trigonal SnSi5C3Ge3 (space group P3m1, trigonal) | SevenNet-0 (machine-learned potential) (remark: doubtful: it relaxed to a cell whose proportions differ from the given one's by over 8%) | elastic constant C44 34.01 GPa
tetragonal Li2MgSb (space group P4/mmm, tetragonal) | PET-OMAD-S (machine-learned potential) | elastic constant C44 21.66 GPa | Poisson's ratio (Hill average) 0.163 | longitudinal speed of sound in a polycrystal 4.600 km/s | transverse speed of sound in a polycrystal 2.918 km/s | elastic Debye temperature 356.3 K
Ni6SiS2 (space group I4mm) | PET-OMat-S (machine-learned potential) | elastic constant C44 68.40 GPa | Poisson's ratio (Hill average) 0.320 | longitudinal speed of sound in a polycrystal 5.857 km/s | transverse speed of sound in a polycrystal 3.015 km/s | elastic Debye temperature 437.0 K
tetragonal Sr2SnPbO6 (space group P4/mmm, tetragonal) | SevenNet-l3i5 (machine-learned potential) | elastic constant C44 29.50 GPa
rhombohedral Mn3Co4 (space group R-3m, rhombohedral) | PET-OMat-S (machine-learned potential) | elastic constant C44 126.3 GPa
trigonal Co2PdSi6 (space group P-3m1, trigonal) | MACE-MPA-0 (machine-learned potential) | elastic constant C44 55.36 GPa
In3As2Sb (space group P3m1) | PET-OMat-S (machine-learned potential) | elastic constant C44 18.06 GPa
tetragonal In2GaAlN4 (space group P-42m, tetragonal) | MACE-MPA-0 (machine-learned potential) | elastic constant C44 85.03 GPa | Poisson's ratio (Hill average) 0.293 | Vickers hardness (empirical estimate) 9.547 GPa | longitudinal speed of sound in a polycrystal 6.021 km/s | transverse speed of sound in a polycrystal 3.257 km/s | elastic Debye temperature 456.6 K
hexagonal GaYN2 (space group P-6m2, hexagonal) | PET-OMat-S (machine-learned potential) | elastic constant C44 85.63 GPa
cubic LiMgPtSn (space group F-43m, cubic) | LDA | elastic constant C44 78.70 GPa | Poisson's ratio (Hill average) 0.299 | longitudinal speed of sound in a polycrystal 4.367 km/s | transverse speed of sound in a polycrystal 2.337 km/s | elastic Debye temperature 306.8 K
Ti3Pt3GeSi2 (space group P-6) | MACE-MPA-0 (machine-learned potential) | elastic constant C44 95.59 GPa
ZrSiSe (space group P4/nmm) | PBE+D3(BJ) (remark: doubtful) | elastic constant C44 87.75 GPa | Poisson's ratio (Hill average) 0.211 | longitudinal speed of sound in a polycrystal 6.198 km/s | transverse speed of sound in a polycrystal 3.753 km/s | elastic Debye temperature 471.5 K
MnFe2Ni9 (space group P-3m1) | SevenNet-l3i5 (machine-learned potential) | elastic constant C44 69.24 GPa
rhombohedral ScLu2AlO6 (space group R3, rhombohedral) | SevenNet-0 (machine-learned potential) | elastic constant C44 82.20 GPa | Poisson's ratio (Hill average) 0.290 | longitudinal speed of sound in a polycrystal 5.988 km/s | transverse speed of sound in a polycrystal 3.257 km/s | elastic Debye temperature 476.6 K
LuGaO3 (space group R3c) | MACE-MPA-0 (machine-learned potential) | elastic constant C44 64.53 GPa | Poisson's ratio (Hill average) 0.308 | longitudinal speed of sound in a polycrystal 5.352 km/s | transverse speed of sound in a polycrystal 2.821 km/s | elastic Debye temperature 415.1 K
trigonal Cu2STe (space group P3m1, trigonal) | PET-OMAD-S (machine-learned potential) | elastic constant C44 11.68 GPa | Poisson's ratio (Hill average) 0.433 | longitudinal speed of sound in a polycrystal 3.874 km/s | transverse speed of sound in a polycrystal 1.332 km/s | elastic Debye temperature 165.6 K
Ga3In2PAs4 (space group R3m) | PET-OMat-S (machine-learned potential) | elastic constant C44 28.32 GPa
rhombohedral Sn3Ge3As8 (space group R-3m, rhombohedral) | MACE-MPA-0 (machine-learned potential) | elastic constant C44 9.66 GPa | Poisson's ratio (Hill average) 0.407 | longitudinal speed of sound in a polycrystal 3.498 km/s | transverse speed of sound in a polycrystal 1.385 km/s | elastic Debye temperature 159.0 K
WAlN2 (space group P63/mmc) | PET-MAD-S 1.6 (machine-learned potential) | elastic constant C44 151.5 GPa
rhombohedral ScBiFe2O6 (space group R3, rhombohedral) | CHGNet 0.3.0 (machine-learned potential) | elastic constant C44 41.22 GPa | Poisson's ratio (Hill average) 0.332 | longitudinal speed of sound in a polycrystal 5.013 km/s | transverse speed of sound in a polycrystal 2.516 km/s | elastic Debye temperature 365.5 K
trigonal GaAl2P3 (space group P3m1, trigonal) | GFN1-xTB (tight binding) | elastic constant C44 31.50 GPa
trigonal Hf5NbC3N3 (space group P3m1, trigonal) | MACE-MPA-0 (machine-learned potential) | elastic constant C44 173.6 GPa
RuCoNiSi6 (space group I4mm) | PET-OMat-S (machine-learned potential) | elastic constant C44 65.87 GPa | Poisson's ratio (Hill average) 0.362 | longitudinal speed of sound in a polycrystal 6.367 km/s | transverse speed of sound in a polycrystal 2.962 km/s | elastic Debye temperature 414.2 K
trigonal In2GaP3 (space group P3m1, trigonal), on the lattice of In2GaAs3 | PBEsol | elastic constant C44 30.34 GPa
tetragonal Ga2AlP3 (space group I-4m2, tetragonal), on the lattice of Ga2AlAs3 | SevenNet-l3i5 (machine-learned potential) | elastic constant C44 47.11 GPa | Poisson's ratio (Hill average) 0.122 | longitudinal speed of sound in a polycrystal 5.572 km/s | transverse speed of sound in a polycrystal 3.656 km/s | elastic Debye temperature 414.4 K
tetragonal ZrTaC2 (space group P4/mmm, tetragonal) | SevenNet-0 (machine-learned potential) | elastic constant C44 112.4 GPa | Poisson's ratio (Hill average) 0.288 | longitudinal speed of sound in a polycrystal 6.984 km/s | transverse speed of sound in a polycrystal 3.809 km/s | elastic Debye temperature 551.4 K
tetragonal Al4P3As (space group I-42m, tetragonal) | MACE-MPA-0 (machine-learned potential) | elastic constant C44 60.07 GPa | Poisson's ratio (Hill average) 0.302 | Vickers hardness (empirical estimate) 6.524 GPa | longitudinal speed of sound in a polycrystal 7.524 km/s | transverse speed of sound in a polycrystal 4.008 km/s | elastic Debye temperature 481.1 K
MnAlPb (space group P4/nmm) | SevenNet-l3i5 (machine-learned potential) | elastic constant C44 23.01 GPa | Poisson's ratio (Hill average) 0.173 | longitudinal speed of sound in a polycrystal 3.029 km/s | transverse speed of sound in a polycrystal 1.905 km/s | elastic Debye temperature 236.5 K
tetragonal TiCoCuAg (space group P4mm, tetragonal) | PET-OMat-S (machine-learned potential) | elastic constant C44 62.80 GPa | Poisson's ratio (Hill average) 0.370
tetragonal YSc4N5 (space group I4/m, tetragonal) | PBEsol (remark: doubtful) | elastic constant C44 153.7 GPa | Poisson's ratio (Hill average) 0.197 | longitudinal speed of sound in a polycrystal 9.194 km/s | transverse speed of sound in a polycrystal 5.650 km/s | elastic Debye temperature 815.3 K
hexagonal InGa2Sb3 (space group P6_3mc, hexagonal) | PBE | elastic constant C44 19.60 GPa | Poisson's ratio (Hill average) 0.263 | Vickers hardness (empirical estimate) 3.487 GPa | longitudinal speed of sound in a polycrystal 3.670 km/s | transverse speed of sound in a polycrystal 2.082 km/s | elastic Debye temperature 216.7 K
trigonal CdZn5S5Se (space group P3m1, trigonal) | Stillinger-Weber (force field) | elastic constant C44 27.95 GPa | Poisson's ratio (Hill average) 0.327 | longitudinal speed of sound in a polycrystal 5.267 km/s | transverse speed of sound in a polycrystal 2.671 km/s | elastic Debye temperature 322.5 K